Simulation summary

r²SCAN-D4//ωB97X-D3(BJ) predicts that the gas-phase reaction e + BiF2 → BiF + F⁺ + 2e (remark: not checked against measurements) has a reaction threshold energy from thermochemistry at 0 K of 21.37 eV. r²SCAN+rVV10 gives perovskite-type SrTiO3 in which lanthanum replaces 1 of the strontium atoms and aluminum replaces 1 of the titanium atoms in 4 formula units ((001) epilayer, 0% biaxial strain, most stable atomic arrangement identified, sp. gr. P1) (remark: not checked against measurements; for one orientation of the dopants) a theoretical E_gap of 2.4 eV. r²SCAN+rVV10 predicts that the reaction [C5H7O2]* + HfCl4 → Cl* + [C5H7O2]HfCl3* at a full inhibitor layer of acetylacetone (enol) (bound by Hacac + OH* → C5H7O2* + H2O; 3.1 per nm²), less one molecule per cell, on amorphous Ta2O5 with 4.7 OH/nm² (1.27 nm² of surface per supercell) (remark: not checked against measurements; a higher saddle may lie on the way; from a constrained structure, not a true saddle; one patch of a glass that a learned potential made; the slab has a lower form) has a ΔE_TS (vs. separated reactants) of -0.95 eV and a surface reaction barrier starting from the adsorbed state of 1.63 eV. scalar-relativistic PBE0 predicts that an isolated P⁰–Ni⁰ atom pair (lowest unrestricted SCF solution located) (remark: unlike r2SCAN's) has a net number of unpaired spins at a separation of 0.35 Å of 3, a net number of unpaired spins at a separation of 0.8 Å of 1, a net number of unpaired spins at a separation of 1.4 Å of 3 and a net number of unpaired spins at a separation of 1.8 Å of 3. transition-state theory on r²SCAN+rVV10 gives MoOCl4 adsorbed on a full inhibitor layer of trimethoxy(propyl)silane (bound by Si(nPr)(OMe)3 → SiC5H13O2* + CH2O* + ½ H2; 2.0 per nm²) on pristine Mo(110) (1.54 nm² of surface per supercell) (remark: not checked against measurements; with estimated vibrations) a k_B T² d ln k_des/dT for molecular desorption at 400 °C of 3.93 eV, a log10 of the pre-exponential factor for molecular desorption in s⁻¹ at 400 °C of 17.6, a log10 of the rate coefficient for molecular desorption in s⁻¹ at 250 °C of -20.4, a log10 of the rate coefficient for molecular desorption in s⁻¹ at 400 °C of -11.9 and a log10 of the rate coefficient for molecular desorption in s⁻¹ at 550 °C of -6.5. ωB97M-V//ωB97X-D3(BJ) predicts that gaseous OsF4 (name: osmium tetrafluoride) (remark: not checked against measurements; a ground state's spin is unsure) has an IP_vert of 11.75 eV, an adiabatic IE of 11.33 eV, an E(neutral) − E(anion) with both at the neutral equilibrium geometry of 3.97 eV and an adiabatic EA of 4.09 eV. ωB97M-V//ωB97X-D3(BJ) gives the gas-phase dissociation RuClBr → RuCl + Br (remark: not checked against measurements; includes a large, rough spin-orbit shift) a BDE at 0 K of 3.17 eV. DD-RSH-CAM gives Re_Si in sinoite (N2OSi2) (remark: the carriers may be the host's own; a charge may not be stable) a lowest thermodynamically stable charge state of -4 e.